Calculated properties

[HSE06+D3(BJ)//r2SCAN+rVV10] a single Cu adatom on bare wurtzite ZnO(10-10) (remark: the same calculation in r2SCAN+rVV10 missed its lab check on metal adatoms): adatom binding energy relative to the free atom (negative = bound) = -1.668 eV
[DFT (r2SCAN)] interstitial O atom at the 48.9° asymmetric Σ51 grain boundary (1 -4 0)/(-10 -2 7) of bcc Mo, ML-potential energy ranking 2 of 121 (1 = lowest energy), solute loading 0.81 atoms per nm²: min. O-Mo interatomic distance, d_min = 2.06 angstrom, Q_Bader of solute O = -1.23 e, Voronoi volume of the oxygen solute atom = 12.1 Å^3
[LC-ωPBE-D3(BJ)/SMD//B3LYP-D4] the aqueous cleavage of the Si-N bond of Si(OSi(OH)3)(OH)2-NHSiH3 (a cluster model of nitride with silica on it) by H3PO4, 3 further explicit waters, etchant at 1 mol/L, associative path (remark: this method missed its lab check; the change with temperature is unreliable; ωB97M-V's Si-N barriers are far below those from measured etch rates): per-bond log10 TST rate (rate in s⁻¹) for 1 M etchant at T = 80 °C = 6.7, per-bond log10 TST rate (rate in s⁻¹) for 1 M etchant at T = 160 °C = 5.6
[DFT (r2SCAN)] amorphous multicomponent oxide with In, Ga and Zn cations in a mole ratio of 4:2:3, In atom (neighbours O at 2.05, 2.12, 2.14, 2.18 and 2.53 Å; nearest metal Zn at 3.13 Å; 2.11 Å from the defect) at an O vacancy (charge +1; the missing O was bonded to 1 In, 1 Ga and 1 Zn; nearest metals Ga at 1.7 Å, Zn at 1.9 Å, In at 2.1 Å, In at 3.2 Å and Ga at 3.3 Å) (remark: a learned potential made the glass; this form is never the stable one in HSE06): s-projected atomic spin population (PAW sphere) = 0.001 electrons, α minus β p-electron population in the atom's PAW sphere = 0.005 electrons, l = 2 spin population in the atom's PAW augmentation sphere = 0.008 electrons
[DFT (r2SCAN)] H_i in a-In-Ga-Zn-O (In:Ga:Zn = 2:2:1), total charge -1, r(H–Zn) = 1.61 Å, r(H–In) = 2.11 Å, r(H···O) = 2.42 Å to the nearest O (remark: a learned potential made the glass; this method's wavenumbers just missed their lab check): highest H vibrational frequency in the harmonic approximation = 1612 1/cm, QTAIM charge of H = -0.45 e
[rev-vdW-DF2] B2 adsorbed on Si-terminated t-MoSi2(112) (remark: this method missed its lab check): energy of formation from BH3(g) and H2(g) = -1.08 eV
[DFT (r2SCAN)] a-InGaZnO4 at a low density of 5.24 g/cm³, O atom (bonded to 1 In and 3 Zn; 3.54 Å from the defect) at an O vacancy holding one H (charge +1; as H on metal; the missing O was bonded to 2 In and 2 Zn; nearest metals In at 2.2 Å, Zn at 2.3 Å, Zn at 3.2 Å, In at 3.3 Å and Ga at 3.5 Å) (remark: not checked against measurements; a learned potential made the glass; includes a lasting rearrangement of the glass; without the cell's charged background, about 0.2 eV higher per unit of positive charge; with the core hole its sign may differ): initial-state ΔBE(O 1s) vs. the O mean in the defect-free film = 0.27 eV, initial-state contribution to the O 1s binding energy shift, referenced to the same atom with no defect present = 0.31 eV
[rev-vdW-DF2] the reaction Ru(acac)2(CO)2* → Ru(CH3C(O)CHC(CH2)O)(acac)(CO)2* + H* on Ru(0001), acac: acetylacetonate: breaking C-H bond distance at the TS = 1.41 angstrom, imaginary frequency of the transition state (magnitude, rigid slab) = 721 1/cm, net Bader charge of the adsorbate at the transition state = -0.99 e, zero-point vibrational energy correction to the forward reaction barrier = -0.09 eV
[ωB97M-V//ωB97X-D3(BJ)] gas-phase dissociative electron attachment e⁻ + TiCl2(OEt) → TiCl(OEt)⁻ + Cl (remark: not checked against measurements): 0 K thermochemical threshold energy = 3.74 eV
[DFT (r2SCAN)] a-InGaO (In:Ga = 1:5), In atom (bonded to 6 O; 3.86 Å from the defect) at interstitial H (charge -1; as a hydroxyl; nearest metals Ga at 2.5 Å, Ga at 2.5 Å, Ga at 2.7 Å, Ga at 3.0 Å and Ga at 3.1 Å) (remark: such values missed their lab check, which had only other elements; a learned potential made the glass; metals trap two of the electrons, and in HSE06 such forms are almost never as stable as charge +1; includes a lasting rearrangement of the glass): ¹¹⁵In C_Q = 128 MHz, η_Q = 0.88
[LAK on r2SCAN geometries] amorphous multicomponent oxide with In, Ga and Zn cations in a mole ratio of 1:1:4, Ga atom (bonded to 4 O; 3.04 Å from the defect) at interstitial H (charge -1; as a hydroxyl; nearest metals Zn at 2.5 Å, In at 2.5 Å, Zn at 2.6 Å, Zn at 2.6 Å and In at 2.7 Å) (remark: such values missed their lab check; a learned potential made the glass; it may ionize in a larger cell; metals trap two of the electrons, and in HSE06 such forms are almost never as stable as charge +1; includes a lasting rearrangement of the glass): ⁷¹Ga quadrupolar coupling constant C_Q = 13.6 MHz
[r2SCAN-D4//ωB97X-D3(BJ)] the gas-phase dissociation TiF4(thf) → TiF3(thf) + F, thf: tetrahydrofuran (remark: not checked against measurements): dissociation energy at 0 K = 5.86 eV
[transition-state theory on optB88-vdW//r2SCAN+rVV10 (no better than guessing on published processes)] clean C54-type TiSi2(001) in comparison with amorphous SiO2 at a surface OH concentration of 4.1 per nm², initial uptake of MoCl5 after the inhibitor (dimethylamino)trimethylsilane (100 Pa; a full layer wherever it stays), precursor partial pressure 10 Pa (remark: r2SCAN+rVV10 missed its lab check on sticking probabilities; first steps on ideal surfaces, not a film's selectivity; one patch of a glass that a learned potential made; the slab has a lower form; this approach missed its lab check on selectivity): log₁₀ of the uptake-rate ratio of TiSi2(001) to SiO2 at 250 °C = 13.7
[rev-vdW-DF2] loss of one H atom from adsorbed CH3N to the Ni(111) surface, leaving CH2N* and H* (remark: this method missed its lab check): reaction barrier measured from the adsorbed reactant = 0.88 eV
[HSE06 on r2SCAN geometries] amorphous-phase Ga2O3, O atom (bonded to 3 Ga; 2.91 Å from the defect) at interstitial H (charge +1; as a hydroxyl; nearest metals Ga at 2.5 Å, Ga at 2.7 Å, Ga at 2.8 Å, Ga at 2.8 Å and Ga at 2.8 Å) (remark: such values missed their lab check; a learned potential made the glass): ¹⁷O C_Q = 5.17 MHz
[DFT (r2SCAN)] a-GaZnO (Ga:Zn = 1:5), Zn atom (bonded to 4 O; 3.49 Å from the defect) at an O vacancy holding one H (charge +1; as H on metal; the missing O was bonded to 2 Ga and 1 Zn; nearest metals Ga at 1.7 Å, Zn at 1.8 Å, Ga at 3.0 Å, Zn at 3.5 Å and Zn at 3.5 Å) (remark: not checked against measurements; a learned potential made the glass; includes a lasting rearrangement of the glass; without the cell's charged background, about 0.2 eV higher per unit of positive charge; with the core hole its sign may differ): initial-state ΔBE(Zn 1s) vs. the Zn mean in the defect-free film = -0.26 eV, initial-state contribution to the Zn 1s binding energy shift, referenced to the same atom with no defect present = 0.00 eV